First-principles data

amorphous InGaZnO4 (a-InGaZnO4), O atom (bonded to 2 In and 2 Zn; 2.72 Å from the defect) at an O vacancy holding one H (charge +1; as H on metal; the missing O was bonded to 3 In and 1 Zn; nearest metals Zn at 1.9 Å, In at 2.0 Å, In at 2.4 Å, In at 2.4 Å and Ga at 3.5 Å) by DFT-r2SCAN (remark: such values missed their lab check; a learned potential made the glass) => ¹⁷O quadrupole coupling C_Q (eQV_zz/h) 2.19 MHz, EFG tensor asymmetry 0.42